* NiZnGeO4 (P4_122, tetragonal), V_O⁰, oxygen-rich environment: r²SCAN+U formation energy 5.01 eV
* BaCu2SnSe4 (Ama2): HSE06 hybrid DFT calculated band gap 1.56 eV [lab value: band gap = 1.72 eV (orthorhombic)]
* Al3Fe4 (P1, triclinic), (01-3) facet: r2SCAN meta-GGA adsorption energy of whole N2 in r2SCAN -0.51 eV
* SnCdCu2Te3S (Cm, monoclinic), (010) facet: r²SCAN+rVV10 surface energy 0.58 J/m2
* TiZr2N2 (Immm, orthorhombic): r2SCAN meta-GGA volume 13.4 Å³/atom
* Cu2Nb3 (I4/mmm, tetragonal): DFT (PBEsol) shear modulus 62 GPa, Young's modulus 167 GPa
* CsMgAlF6 (Imma), (011) surface: r²SCAN+rVV10 surface energy 0.79 J/m2
* GeO (P2_12_12_1, orthorhombic): HSE06 hybrid DFT calculated least direct gap 1.68 eV, calculated band gap with spin-orbit coupling 1.67 eV, density 4.67 g/cm³, energy above competing phases 177 meV/atom